* Mg2YPt9 (space group P4/mmm), In_Mg, site fraction 1/4: DFT (PBEsol) substitutional energy 0.72 eV
* SnSi6CGe6 (space group Cm), As_Ge (site 6 of 6), site fraction 1/18: DFT (PBEsol) substitutional energy -0.14 eV
* LiCd2AlSe4 (space group I-4), Ga_Al, site fraction 1/5: r2SCAN meta-GGA substitutional energy 0.85 eV
* Zn2SiO4 (space group I-42d), H substituting for O, 1 in 16: HSE06 hybrid DFT substitutional energy 5.81 eV
* SrLaCu2As2 (space group P-3m1), Sc_Sr, site fraction 1/4: r2SCAN meta-GGA substitutional energy 1.14 eV
* Cd7Se5Te2 (space group R3m), In_Cd (site 7 of 7), site fraction 1/21: r2SCAN meta-GGA substitutional energy 0.84 eV
* BaTiO3 (space group C2221), Lu_Ba (site 1 of 2), site fraction 1/6: mBEEF (remark: doubtful: it includes the strain energy of another functional's geometry) substitutional energy 1.17 eV
* FeGa (space group R-3m), Cu substituting for Fe (site 1 of 3), 1 in 13: r2SCAN meta-GGA substitutional energy 0.68 eV
* MgAu5Ag2 (space group C2/m), Cd_Mg, site fraction 1/4: vdW-DF (remark: doubtful: it includes the strain energy of another functional's geometry) substitutional energy 1.19 eV
* Y5Ge3 (space group P63/mcm), Hf_Y (8-fold site), site fraction 1/20: r2SCAN meta-GGA substitutional energy 0.87 eV
* montebrasite (LiHAlPO5), Sb_P, site fraction 1/4: PBEsol+D3(BJ) (remark: doubtful: it includes the strain energy of another functional's geometry) substitutional energy 5.46 eV
* Ba2LaTaO6 (space group R-3), Li_Ta, site fraction 1/4: r2SCAN meta-GGA substitutional energy 13.51 eV
* Ge9Si5 (space group Imm2), Al_Ge (site 1 of 9), site fraction 1/18: DFT (PBEsol) substitutional energy 0.61 eV
* BC8 Si, Be_Si, site fraction 1/64: r2SCAN+rVV10 substitutional energy 1.36 eV
* orthorhombic LaTaO4, Te_Ta, site fraction 1/4: optB88-vdW (remark: doubtful: it includes the strain energy of another functional's geometry) substitutional energy 7.96 eV
* Cr3Si-type Mo3Sn, Al_Sn, site fraction 1/8: HSE06 hybrid DFT substitutional energy -1.28 eV
* CsLiFeS2 (space group Cmme), As substituting for S, 1 in 12: r2SCAN meta-GGA substitutional energy 2.39 eV
* CaTiGe2O7 (space group C2), P_O (site 2 of 4), site fraction 1/21: SevenNet-l3i5 (machine-learned potential) substitutional energy 5.21 eV
* AlB2-type YB2 (space group P6/mmm), Ca_Y, site fraction 1/8: r2SCAN meta-GGA substitutional energy 1.58 eV
* Pd5Cu5B2 (space group F-43m), O_B, site fraction 1/4: MACE-MPA-0 (machine-learned potential) substitutional energy 0.35 eV
* Mg3N2 (space group P63/mmc), C_N (5-fold site), site fraction 1/28: DFT (PBEsol) substitutional energy 4.57 eV
* TiTa2Sb (space group P42/mmc), Mo_Ti, site fraction 1/8: MS-PBEl (remark: doubtful: it includes the strain energy of another functional's geometry) substitutional energy 0.08 eV
* Pd2InO4 (space group C2/c), Sn_In, site fraction 1/4: MACE-MPA-0 (machine-learned potential) substitutional energy -0.41 eV
* Ba2GeAs2 (space group P21/c), In_Ge, site fraction 1/8: N12 (remark: doubtful: it includes the strain energy of another functional's geometry) substitutional energy 0.68 eV